## SnNbS$_{3}$Se (Cm, no. 8), sheet, 1 ML
r²SCAN+D3(BJ) results
mean distance to the nearest neighbour: 2.476 Å
height between the outermost atoms: 3.218 Å
lattice constant a: 3.594 Å
lattice constant b: 13.11 Å

## alpha′-FeCo(110), 7.9 Å thin film
DFT-PBEsol results
mean distance to the nearest neighbour: 2.378 Å
distance between the film's outermost nuclei: 5.982 Å
shortest distance between two atoms: 2.330 Å

## ordered NiSi$_{0.5}$Ge$_{0.5}$(010) (Pmc2$_{1}$, no. 26), 11.5 Å thin film
DFT-PBE results
mean distance to the nearest neighbour: 2.305 Å
distance between the film's outermost nuclei: 10.09 Å
shortest distance between two atoms: 2.228 Å

## L10 PtFe (P4/mmm), (110) surface, 9.5 Å film
DFT-PBEsol results
mean distance to the nearest neighbour: 2.623 Å
distance between the film's outermost nuclei: 7.539 Å
shortest distance between two atoms: 2.610 Å

## CrB-type YGe (Cmcm), (010) surface, 21.5 Å film
DFT-PBE results
mean distance to the nearest neighbour: 2.846 Å
distance between the film's outermost nuclei: 18.91 Å
shortest distance between two atoms: 2.693 Å

## 2H-TaS$_{2}$ (P6$_{3}$/mmc, no. 194), sheet, 4 ML
PBE+D3(BJ) results
mean distance to the nearest neighbour: 2.469 Å
height between the outermost atoms: 21.19 Å
mean spacing of the layers: 6.014 Å

## alpha-ZrSi(001), 10.6 Å thin film
DFT-PBEsol results
mean distance to the nearest neighbour: 2.561 Å
distance between the film's outermost nuclei: 9.456 Å
shortest distance between two atoms: 2.409 Å

## ordered NbAs$_{1.5}$P$_{0.5}$(010) (Cm, no. 8), 8.3 Å thin film
DFT (r2SCAN) results
mean distance to the nearest neighbour: 2.530 Å
distance between the film's outermost nuclei: 6.995 Å
shortest distance between two atoms: 2.421 Å

## ordered In$_{0.2}$Ga$_{0.6}$Al$_{0.2}$As(010) (Cm, no. 8), 6.2 Å thin film
DFT-PBE results
mean distance to the nearest neighbour: 2.500 Å
distance between the film's outermost nuclei: 4.826 Å
shortest distance between two atoms: 2.453 Å

## bcc Mo(110), 11.1 Å thin film
DFT-PBEsol results
mean distance to the nearest neighbour: 2.636 Å
distance between the film's outermost nuclei: 8.651 Å
shortest distance between two atoms: 2.618 Å

## rock-salt BaSe (Fm-3m), (001) surface, 6.7 Å film
DFT (r2SCAN) results
mean distance to the nearest neighbour: 3.210 Å
distance between the film's outermost nuclei: 3.237 Å
shortest distance between two atoms: 3.210 Å

## ZnHgCdS$_{3}$(010) (Imm2, no. 44), 7.9 Å thin film
DFT (LDA) results
mean distance to the nearest neighbour: 2.364 Å
distance between the film's outermost nuclei: 6.394 Å
shortest distance between two atoms: 2.253 Å

## Mo$_{2}$W(001) (Fmmm, no. 69), 6.7 Å thin film
DFT-PBEsol results
mean distance to the nearest neighbour: 2.657 Å
distance between the film's outermost nuclei: 4.285 Å
shortest distance between two atoms: 2.657 Å

## zinc-blende InSb (F-43m), (110) surface, 4.7 Å film
DFT (r2SCAN) results
mean distance to the nearest neighbour: 2.793 Å
distance between the film's outermost nuclei: 2.949 Å
shortest distance between two atoms: 2.793 Å

## HfSiO4 (I41/amd), (110) surface, 11.6 Å film
DFT-PBEsol results
mean distance to the nearest neighbour: 1.716 Å
distance between the film's outermost nuclei: 11.19 Å
shortest distance between two atoms: 1.623 Å

## HfSnS$_{3}$(010) (Pnma, no. 62), 3.7 Å thin film
DFT (LDA) results
mean distance to the nearest neighbour: 2.400 Å
distance between the film's outermost nuclei: 2.876 Å
shortest distance between two atoms: 2.343 Å

## CaPbO$_{2}$(100) (Pmma, no. 51), 4.9 Å thin film
DFT-PBE results
mean distance to the nearest neighbour: 2.241 Å
distance between the film's outermost nuclei: 2.662 Å
shortest distance between two atoms: 2.179 Å

## ordered Mo$_{0.5}$W$_{0.5}$Si$_{2}$(100) (Cmmm, no. 65), 9.0 Å thin film
DFT-PBEsol results
mean distance to the nearest neighbour: 2.530 Å
distance between the film's outermost nuclei: 6.833 Å
shortest distance between two atoms: 2.501 Å

## AlN(110) (Fm$\bar{3}$m, no. 225), 4.3 Å thin film
DFT-PBEsol results
mean distance to the nearest neighbour: 1.986 Å
distance between the film's outermost nuclei: 2.796 Å
shortest distance between two atoms: 1.972 Å

## Mn$_{3}$Ge(0001) (P6$_{3}$/mmc, no. 194), 4.1 Å thin film
DFT-PBEsol results
mean distance to the nearest neighbour: 2.354 Å
distance between the film's outermost nuclei: 2.545 Å
shortest distance between two atoms: 2.282 Å

## ordered Sn$_{0.8}$Ge$_{0.2}$Se$_{0.2}$Te$_{0.8}$(11$\bar{2}$0) (R3m, no. 160), 6.6 Å thin film
DFT-PBE results
mean distance to the nearest neighbour: 2.801 Å
distance between the film's outermost nuclei: 4.383 Å
shortest distance between two atoms: 2.566 Å

## InAl2P2As (P3m1), (11-20) surface, 8.0 Å film
DFT-PBEsol results
mean distance to the nearest neighbour: 2.391 Å
distance between the film's outermost nuclei: 6.753 Å
shortest distance between two atoms: 2.340 Å

## Ge$_{2}$SiP$_{3}$ (Cm, no. 8), sheet, 2 ML
PBE+D3(BJ) results
mean distance to the nearest neighbour: 2.319 Å
height between the outermost atoms: 11.17 Å
mean spacing of the layers: 6.277 Å

## MoVS4 (Pmmn), sheet, 1 layer
PBE+D3(BJ) results
mean distance to the nearest neighbour: 2.357 Å
height between the outermost atoms: 3.069 Å
lattice constant a: 3.149 Å
lattice constant b: 5.470 Å

## Cd$_{4}$As$_{2}$S(11$\bar{2}$0) (P3m1, no. 156), 6.7 Å thin film
DFT-PBEsol results
mean distance to the nearest neighbour: 2.502 Å
distance between the film's outermost nuclei: 5.079 Å
shortest distance between two atoms: 2.378 Å

## Zr$_{2}$CAl MAX phase(10$\bar{1}$0), 5.7 Å thin film
DFT-PBEsol results
mean distance to the nearest neighbour: 2.354 Å
distance between the film's outermost nuclei: 5.247 Å
shortest distance between two atoms: 2.189 Å

## SnCuNiCo(010) (P2$_{1}$/m, no. 11), 4.3 Å thin film
DFT-PBE results
mean distance to the nearest neighbour: 2.483 Å
distance between the film's outermost nuclei: 2.715 Å
shortest distance between two atoms: 2.250 Å

## half-Heusler SnCoNb(110), 6.2 Å thin film
DFT-PBEsol results
mean distance to the nearest neighbour: 2.488 Å
distance between the film's outermost nuclei: 4.477 Å
shortest distance between two atoms: 2.404 Å

## GaAlAs2 (Cm), (010) surface, 4.0 Å film
DFT-PBEsol results
mean distance to the nearest neighbour: 2.406 Å
distance between the film's outermost nuclei: 2.540 Å
shortest distance between two atoms: 2.402 Å

## rock-salt MgO(001), 12.6 Å thin film
DFT-PBEsol results
mean distance to the nearest neighbour: 2.103 Å
distance between the film's outermost nuclei: 10.60 Å
shortest distance between two atoms: 2.092 Å

## Rb2PtS2 (Immm), (100) surface, 5.5 Å film
DFT-PBE results
mean distance to the nearest neighbour: 2.685 Å
distance between the film's outermost nuclei: 4.451 Å
shortest distance between two atoms: 2.272 Å

## HgSO$_{4}$ (Pmn2$_{1}$, no. 31), sheet, 1 ML
PBE+D3(BJ) results
mean distance to the nearest neighbour: 1.601 Å
height between the outermost atoms: 3.722 Å
lattice constant a: 5.055 Å
lattice constant b: 6.369 Å